Crystal, Case, Theory, Remark, Result
a-HfO2 with an OH site density of 6.7 sites/nm², "reaction O-H* + HfCpCl3 → O-Hf(C5H5)Cl2* + HCl (HfCpCl3 = trichloro(cyclopentadienyl)hafnium) at a full inhibitor layer of butanethiol (bound by BuSH + OH* → C4H9S* + H2O; 3.3 per nm²), 1.19 nm² cell", r2SCAN+rVV10, not checked against measurements; one patch of a glass that a learned potential made, ΔEr for non-interacting reactants going to non-interacting products -0.32 eV
pristine Ru(0001), "reaction Ru(EtCp)2 → C14H17Ru* + H* (by C-H scission; Ru(EtCp)2 = bis(ethylcyclopentadienyl)ruthenium) at a full inhibitor layer of FC6H4NH2 (bound by FC6H4NH2 → C6H5NF* + ½ H2; 2.5 per nm²), less one molecule per cell,, 1.57 nm² cell, gas at 10 Pa", transition-state theory on rev-vdW-DF2//r2SCAN+rVV10, not checked against measurements; with estimated vibrations, "Arrhenius activation energy of the surface reaction starting from the adsorbed state at 250 °C 0.37 eV; decadic logarithm of the rate coefficient in s⁻¹ for reaction out of the adsorbed state at 250 °C 9.3; log10 of the backward rate constant (s⁻¹) at 250 °C 7.5; base-10 logarithm of the reactive sticking coefficient, 250 °C -1.7"
pristine Cu(111), "reaction Co(CO)3(NO) → Co(CO)2(NO)* + CO* at a full inhibitor layer of aniline (bound by aniline → C6H6N* + ½ H2; 5.4 per nm²), less one molecule per cell,, 1.48 nm² cell", r2SCAN+rVV10, -, TS bond length of the reacting Co–C pair 2.42 Å; TS bond length of the reacting C–Cu pair 1.97 Å
a-SiO2 with an OH site density of 4.1 sites/nm², "reaction CoCp(CO)2 → Co(C5H5)(CO)* + CO (CoCp(CO)2 = dicarbonyl(cyclopentadienyl)cobalt) at a full inhibitor layer of (dimethylamino)trimethylsilane (bound by SiMe3(NMe2) + H* → SiC3H9* + C2H7N; 2.8 per nm²), less one molecule per cell,, 1.45 nm² cell, gas at 10 Pa", transition-state theory on r2SCAN+rVV10, not checked against measurements; no saddle was found; one patch of a glass that a learned potential made; the products lie above the transition state; the slab has a lower form; with estimated vibrations, "base-10 logarithm of the reactive sticking coefficient, 250 °C -19.2"
clean TiN(100) surface, "tricarbonyl(trimethylenemethane)ruthenium adsorbed on a full inhibitor layer of isopropanol (bound by iPrOH → C3H7O* + ½ H2; 5.0 per nm²), less one molecule per cell,, 1.78 nm² cell", r2SCAN+rVV10, its electronic state is in doubt, minimum O(molecule)–H(inhibitor) distance 2.53 Å; vertical distance of the precursor's Ru above the undisturbed layer's highest heavy atom 1.9 Å; Bader net charge of the adsorbate -0.02 e
pristine W(110), "reaction Ru(EtCp)2 → C14H17Ru* + H* (by C-H scission; Ru(EtCp)2 = bis(ethylcyclopentadienyl)ruthenium) at a full inhibitor layer of butanethiol (bound by BuSH → C4H9S* + ½ H2; 6.1 per nm²), 1.48 nm² cell, gas at 10 Pa", transition-state theory on r2SCAN+rVV10, "not checked against measurements; from a constrained structure, not a true saddle; with estimated vibrations", "Arrhenius activation energy of the surface reaction starting from the adsorbed state at 250 °C 5.56 eV; log10 A (s⁻¹), reaction from the adsorbed state, 250 °C 12.6; decadic logarithm of the rate coefficient in s⁻¹ for reaction out of the adsorbed state at 250 °C -40.9; base-10 logarithm of the reactive sticking coefficient, 250 °C -55.9"